| Formula | Space group | Method | Bulk modulus [GPa] |
|---|---|---|---|
| monoclinic CaIn2Pd2 | P2_1/m, no. 11 | DFT-r2SCAN | 77 |
| Sr2ScNi3As4 | P-4m2 | DFT-r2SCAN | 85 |
| SrMg2InSn2 | P-3m1 | DFT-r2SCAN | 39 |
| hexagonal Hf4In3 | P6/mmm, no. 191 | DFT-r2SCAN | 113 |
| monoclinic Ca2CrO6Ti | P2_1/c, no. 14 | r²SCAN+U | 193 |
| monoclinic NiO6Se2 | P2_1/c, no. 14 | r²SCAN+U | 50 |
| orthorhombic Co2Y6Zn | Immm, no. 71 | DFT-r2SCAN | 53 |
| tetragonal Ti2Zn3 | I4/mmm, no. 139 | DFT-r2SCAN | 113 |